Calculated properties

Sr2ZrSnO6 (P4/m), +0.5% biaxial strain in the (110) plane
functional: PBEsol
perpendicular strain ε⊥ along the (110) normal: -0.285 %

tetragonal BaSrTiRuO₆ (P4mm), (110) plane strained biaxially by -1.5%
functional: PBE
perpendicular strain ε⊥ along the (110) normal: 1.043 %

tetragonal LaRu₂Ge₂ (I4/mmm), (110) plane strained biaxially by +2%
functional: PBEsol
perpendicular strain ε⊥ along the (110) normal: -1.165 %

anti-K2NiF4-type Ca₄P₂O, (110) plane strained biaxially by +2.25%
functional: LDA
perpendicular strain ε⊥ along the (110) normal: -1.328 %